Calculated properties

## magnesium germanium arsenide (#122)
DFT (PBE) results
computed band gap: 0.54 eV

## ordered Al0.25In0.75P0.5Sb0.5 (#42)
PET-MAD-S 1.6 (machine-learned potential) results
bulk modulus: 55 GPa

## ordered W0.25Mo0.75Te2 (#44), neutral vacant Mo site (Va(Mo)) (site 1 of 2), simulation box of 24 atoms
rev-vdW-DF2 results
computed gap between filled and empty levels: 0.000 eV

## TiO2 (Pnma), (001) surface, 9.1 Å film
LAK results
computed band gap: 3.03 eV
experimental value: bulk TiO2 (anatase, I41/amd): band gap 3.2 eV

## defect chalcopyrite CdGa2Se4 (I-4)
revPBE results
formation energy: -0.66 eV/atom

## Ga2AlN3 (0 1 0) surface (#44), 18.9 Å thick film
DFT (PBEsol) results
ionization potential: 5.95 eV

## BaZn2Ga2 (#129)
PET-OMat-S (machine-learned potential) results
formation energy: -0.34 eV/atom

## orthorhombic PtSi (Pnma), (001) surface, 9.0 Å film
DFT (PBE) results
surface energy: 1.45 J/m2